Simulation summary

| formula | symmetry | case | theory | remark | energy of formation [eV] |
|---|---|---|---|---|---|
| Ga2AlNP2 | Cm | neutral Ga interstitial, 36-atom cell, from the pure elements | PBEsol | - | 1.10 |
| NiAlSn | F-43m | neutral Sn-on-Ni antisite, 24-atom cell, from the pure elements | PBEsol | - | 2.80 |
| SrMg6Au4 | P-6m2 | neutral Mg vacancy (12-fold site), 33-atom cell, from the pure elements | PBEsol | - | 1.36 |
| Ag2GeMnS4 | I-4 | Cu_i^0 defect, 32 atoms per supercell, pure elements as reference | HSE06 | doubtful: it includes the strain energy of another functional's geometry | 1.68 |
| Al6As5P | P-4m2 | V_Al^0 defect (site 3 of 3), 48 atoms per supercell, pure elements as reference | PBEsol | doubtful: the cell, or its vacuum, may be too small for this result | 3.43 |
| NaIn3 | Pm-3m | neutral In vacancy, 32-atom cell, In-rich | HSE06 | doubtful: it includes the strain energy of another functional's geometry | 0.48 |
| AlB2P3 | P3m1 | neutral Al vacancy (site 1 of 2), 36-atom cell, from the pure elements | SCAN+rVV10 | doubtful: it includes the strain energy of another functional's geometry | 1.58 |
| MnCoZn2 | P4mm | neutral Zn-on-Mn antisite, 32-atom cell, from the pure elements | SevenNet-0 (machine-learned potential) | - | -0.12 |
| AlCo3NbNi3 | Amm2 | Ni_Al^0 defect, 32 atoms per supercell, pure elements as reference | SOGGA | doubtful: it includes the strain energy of another functional's geometry | 1.54 |
| Ba2HfFeO6 | Fm-3m | neutral Ba vacancy, 30-atom cell, from the pure elements | PBEsol | - | 7.02 |
| Cd2HgMg3S6 | Cm | V_Cd^0 defect (site 2 of 2), 36 atoms per supercell, pure elements as reference | revTPSS | doubtful: it includes the strain energy of another functional's geometry | 4.07 |
| Ca2LaMg3 | P4/mmm | V_Ca^0 defect, 72 atoms per supercell, pure elements as reference | r2SCAN | - | 1.52 |